Calculated properties

| Compound | Symmetry | Case | Method | Remark | Surface energy [J/m²] | experimental value |
|---|---|---|---|---|---|---|
| B2 ruthenium monoaluminide | Pm-3m, no. 221 | (110) slab, 6.3 Å film | DFT-PBEsol | - | 2.50 | - |
| orthorhombic WMoSi4 | Cmmm, no. 65 | (010) slab, 11.7 Å film | DFT (LDA) | - | 2.79 | - |
| β-trisilicon tetranitride | - | (0001) slab, 7.3 Å film | PBE+D3(BJ) | doubtful: it includes the strain energy of another functional's geometry | 3.03 | Si3N4 (phase not stated): mean surface energy = 1.8 J/m² (clean powder surface) |
| orthorhombic AgTlSe | Pnma, no. 62 | (010) slab, 4.6 Å film | DFT (r2SCAN) | - | 0.26 | - |
| Heusler VMn2Al | Fm-3m | (110) surface, 4.1 Å film | DFT-PBE | doubtful | 2.26 | - |
| GeSiO4 | P21/c | (010) surface, 4.3 Å film | SevenNet-0 (machine-learned potential) | - | 0.78 | - |
| tetragonal RhNiAl2 | P4/mmm, no. 123 | (110) slab, 4.2 Å film | PET-OMat-S (machine-learned potential) | - | 1.66 | - |
| L11 CuNi | - | (11-20) slab, 6.2 Å film | DFT (r2SCAN) | doubtful: it includes the strain energy of another functional's geometry | 2.25 | - |
| trigonal Cu2InAlO4 | P-3m1, no. 164 | (10-10) slab, 5.4 Å film | SevenNet-l3i5 (machine-learned potential) | - | 0.53 | - |
| tetragonal LiBeAs | P4/nmm, no. 129 | (100) slab, 5.6 Å film | AM05 | doubtful: it includes the strain energy of another functional's geometry | 0.90 | - |
| trigonal Tl2As2TiS6 | P-3, no. 147 | (10-10) slab, 17.2 Å film | MACE-MPA-0 (machine-learned potential) | - | 0.20 | - |
| body-centered cubic gold | - | (110) slab, 4.6 Å film | WC | doubtful: it includes the strain energy of another functional's geometry | 1.03 | Au (Fm-3m): mean surface energy = 1.41 J/m² (at melting point, in vacuum, zero creep) |
| HfZr2N3 | I4/mmm | (001) surface, 6.9 Å film | MACE-MPA-0 (machine-learned potential) | - | 1.38 | - |
| orthorhombic HfTa2Ge2Si4 | C222, no. 21 | (001) slab, 20.1 Å film | DFT-PBEsol | - | 2.70 | - |
| BiS2 | C2/m | (001) surface, 13.2 Å film | DFT-PBEsol | - | 0.21 | - |
| VMoN2 | P-6m2 | (11-20) surface, 7.1 Å film | DFT (LDA) | doubtful: it includes the strain energy of another functional's geometry | 2.79 | - |
| orthorhombic Ti2CuAl | Pmmm, no. 47 | (110) slab, 9.2 Å film | DFT (LDA) | doubtful: it includes the strain energy of another functional's geometry | 1.99 | - |
| orthorhombic Nb2CN | Imm2, no. 44 | (100) slab, 6.0 Å film | DFT-PBE | - | 2.66 | - |
| tetragonal silicon(IV) oxide (SiO2) | I-4, no. 82 | (110) slab, 18.8 Å film | optB88-vdW | doubtful: it includes the strain energy of another functional's geometry | 1.76 | SiO2 (phase not stated): mean surface energy = 0.287 J/m² (surface free energy in vacuo) |
| tetragonal CCOC (Ca2CuO2Cl2) | I4/mmm, no. 139 | (100) slab, 5.7 Å film | AM05 | doubtful: it includes the strain energy of another functional's geometry | 0.90 | - |
| GaAl2As3 | P3m1 | (11-20) surface, 4.0 Å film | DFT-PBEsol | - | 0.63 | - |
| rhombohedral GaAl | R-3m, no. 166 | (10-10) slab, 5.0 Å film | DFT-PBE | - | 0.57 | - |
| orthorhombic Mo3WSi8 | Immm, no. 71 | (010) slab, 7.8 Å film | DFT-PBE | doubtful: it includes the strain energy of another functional's geometry | 2.40 | - |
| zinc-blende boron monophosphide | - | (110) slab, 8.0 Å film | SevenNet-l3i5 (machine-learned potential) | - | 1.58 | - |